Within r2SCAN meta-GGA, F₂NaO₂Sb [P2₁/c] is found to have a mean Na Bader volume of 8.1 Å^3, a mean Sb Bader volume of 8.7 Å^3, a mean O Bader volume of 14.5 Å^3 and a mean F Bader volume of 15.0 Å^3.